Simulation summary

Crystal & Symmetry & Method & Remark & Hole mass (harmonic mean over directions) [m_e] \\
\hline
SbNO & I212121 & r2SCAN & doubtful: two programs disagree under PBEsol & 3.090 \\